Simulation summary

Task: estimate the r²SCAN result for tetragonal Sc5ZrCo4 [P4/mmm, no. 123].
Answer: net magnetization 0.31 μB/atom

Task: estimate the vdW-DF-cx result for orthorhombic Rb2Te2 [Pbam, no. 55].
Answer: net magnetization 0.00 μB/atom

Q: What does r²SCAN+rVV10 give for BaCaMgAs2 [Cmc21]?
A: The net magnetization is 0.00 μB/atom.

Task: estimate the r²SCAN result for tetragonal ZrZn2Ga [P4/mmm, no. 123].
Answer: net magnetization 0.00 μB/atom

Task: estimate the r²SCAN result for langasite-type La3Zn3Ge2SbO14.
Answer: net magnetization 0.00 μB/atom

Task: estimate the r²SCAN+rVV10 result for 2H-WTe2 [P63/mmc].
Answer: net magnetization 0.00 μB/atom

Task: estimate the r²SCAN result for ScTa2C3 [Immm].
Answer: net magnetization 0.00 μB/atom

Q: What does r²SCAN give for low-temperature phase MnBi?
A: The net magnetization is 1.98 μB/atom.
Experiment gives MnBi (P63/mmc) a saturation moment per atom of 1.98 μB (NiAs type, annealed above 200 C).

Task: estimate the r²SCAN result for ThMg16Al12 [I-43m].
Answer: net magnetization 0.00 μB/atom

Q: What does r²SCAN give for hexagonal Sr2Ga3Sn [P6/mmm, no. 191]?
A: The net magnetization is 0.00 μB/atom.

Q: What does HSE give for monoclinic Sn5Se7 [C2/m, no. 12]?
A: The net magnetization is 0.00 μB/atom.

Q: What does r²SCAN+D4 give for rhombohedral Si5Se6 [R-3m, no. 166]?
A: The net magnetization is 0.00 μB/atom.

Task: estimate the r²SCAN result for tetragonal La6Fe11Al3 [I4cm, no. 108].
Answer: net magnetization 0.00 μB/atom

Q: What does r²SCAN give for hexagonal BaThN2 [P63/mmc, no. 194]?
A: The net magnetization is 0.00 μB/atom.

Q: What does r²SCAN give for orthorhombic Ta4Ga2C [Pbam, no. 55]?
A: The net magnetization is 0.00 μB/atom.

Task: estimate the r²SCAN+rVV10 result for ZrSeS [P21/m].
Answer: net magnetization 0.00 μB/atom